- Y3Sc4N7 [R3m], Pb substituting for Sc (site 2 of 4), 1 in 12: PBEsol (remark: doubtful: it relaxed to a cell whose proportions differ from the given one's by over 8%) total spin magnetic moment of the cell 0.321 μB, largest on-site spin moment 0.045 μB
- cubic Mo₄GaS₈, Mo-site W (W_{Mo}), 1 of 8 replaced: r2SCAN total spin magnetic moment of the cell 1.94 μB, largest on-site spin moment 0.205 μB
- Cs₂Rb₂Cl₃Br [No. 25], neutral missing Cs atom (v_{Cs}) (site 2 of 2), +0.8% biaxial strain in the (100) plane ({110} in the parent tetragonal cell), 32-atom supercell: LDA (remark: doubtful: the moment doesn't fit the electron count, so bands are partly filled on this k-mesh) total spin magnetic moment of the cell 0.750 μB, largest on-site spin moment 0.096 μB
- ordered CdS₀.₂Se₀.₈ [No. 8], Cd-site In (In_{Cd}) (site 2 of 5), 1 of 15 replaced: WC (remark: doubtful: the moment doesn't fit the electron count, so bands are partly filled on this k-mesh) total spin magnetic moment of the cell 0.539 μB, largest on-site spin moment 0.049 μB
- ZrSeS2, V substituting for Zr (next to 4 S and 4 Se) in a sheet, 1 in 8: WC total spin magnetic moment of the cell 1 μB, largest on-site spin moment 1.020 μB
- Hf₂N₂O [No. 12], neutral missing Hf atom (v_{Hf}) (next to 4 N and 3 O), simulation box of 30 atoms: r2SCAN total spin magnetic moment of the cell 2 μB, largest on-site spin moment 0.314 μB
- strontium copper oxide (SrCu₂O₂) [No. 70], O-site N (N_{O}), 1 of 12 replaced: MS2 total spin magnetic moment of the cell 1 μB, largest on-site spin moment 0.164 μB
- ordered In₀.₅Ga₀.₅N [No. 156], neutral Ga self-interstitial (Gaᵢ), simulation box of 48 atoms: PBEsol (remark: doubtful: the moment doesn't fit the electron count, so bands are partly filled on this k-mesh) total spin magnetic moment of the cell 0.877 μB, largest on-site spin moment 0.122 μB